Computed values

Compound, Case, Method, Remark, "Segregation energy from the ninth to the top atomic layer, negative if favourable [eV]", "Layer-9-to-layer-4 segregation energy, beneath-dimer-row position, negative values favour segregation [eV]"
H-covered diamond(001)-2×1, "neutral N atom on C's site, 1.01 nm² cell", HSE06-D3(BJ)//r2SCAN+rVV10, r2SCAN+rVV10 missed its lab check; a carrier lies partly on the slab's underside; its electronic state is in doubt, -0.54, -0.04